Computed values

O vacancy with 2 neighboring O replaced by 2 N, near the a-Al2O3/a-InGa3Zn2O8 interface, 0.7 Å into the a-Al2O3 from interface 1 by r2SCAN (remark: one site in one model; a lower structure may be missing; not checked against measurements) -> E_pass (N2 and O2 molecular references, < 0 if exothermic) at E_F = E_midgap of amorphous InGa3Zn2O8 9.18 eV
near-interface O vacancy with 2 N substituting for 2 adjacent O in model 2 of a-SiO2 on a-InGaZnO4, 0.5 Å into the a-InGaZnO4 from interface 1 by HISS (remark: one site in one model; includes a wider rearrangement of the stack; a lower structure may be missing; not checked against measurements) -> E_pass (N2 and O2 molecular references, < 0 if exothermic) at E_F = E_midgap of amorphous InGaZnO4 9.62 eV
O vacancy with 2 neighboring O replaced by 2 N, near the a-HfO2/a-In3GaZn2O8 interface, 0.5 Å into the a-In3GaZn2O8 from interface 1 by HSE06 (remark: one site in one model; a lower structure may be missing; the defect moves or rebonds away from this site; a nearby site is lower; a lower state of another sort isn't counted; not checked against measurements) -> E_pass (N2 and O2 molecular references, < 0 if exothermic) at E_F = E_midgap of amorphous In3GaZn2O8 5.47 eV
an O vacancy with 2 N in place of 2 O beside it near the interface of amorphous Al2O3 on amorphous InGaZnO4, 0.2 Å into the amorphous InGaZnO4 from interface 1 by HSE06 (remark: one site in one model; a lower structure may be missing; includes a wider rearrangement of the stack; an unsure charge correction; not checked against measurements) -> E_pass (N2 and O2 molecular references, < 0 if exothermic) at E_F = E_midgap of amorphous InGaZnO4 5.44 eV
O vacancy with 2 neighboring O replaced by 2 N, near the a-Al2O3/a-In3GaZn2O8 interface, 0.4 Å into the a-Al2O3 from interface 1 by HSE06 (remark: one site in one model; a lower structure may be missing; not checked against measurements) -> E_pass (N2 and O2 molecular references, < 0 if exothermic) at E_F = E_midgap of amorphous In3GaZn2O8 9.65 eV
an O vacancy with 2 N in place of 2 O beside it near the interface of amorphous HfO2 on amorphous InGa3Zn2O8, 0.7 Å into the amorphous InGa3Zn2O8 from interface 1 by HISS (remark: one site in one model; a nearby site is lower; a lower state of another sort isn't counted; a lower structure may be missing; the defect moves or rebonds away from this site; includes a wider rearrangement of the stack; not checked against measurements) -> E_pass (N2 and O2 molecular references, < 0 if exothermic) at E_F = E_midgap of amorphous InGa3Zn2O8 6.00 eV
an O vacancy with 2 N in place of 2 O beside it near the interface of amorphous HfO2 on amorphous In2O3, 2.4 Å into the amorphous In2O3 from interface 1 by HISS (remark: one site in one model; a lower structure may be missing; not checked against measurements) -> E_pass (N2 and O2 molecular references, < 0 if exothermic) at E_F = E_midgap of amorphous In2O3 8.11 eV